crystal & space group & experimental value & method & energy of formation [eV per atom] \\
\hline
Bi2Te3-type In2Te3 & R-3m & In2Te3 (F-43m): formation enthalpy = -47 kcal/mol, or -0.408 eV/atom (298 K) & r2SCAN+D3(BJ) & -0.37 \\